Calculated properties

compound, space group, theory, mean Bader basin volume V_Bader of Rb [Å3], mean Bader basin volume V_Bader of Tl [Å3], mean Bader basin volume V_Bader of U [Å3], mean Bader basin volume V_Bader of Te [Å3]
Rb2TlUTe4, P2/m, r2SCAN+rVV10, 30.6, 29.6, 23.1, 49.2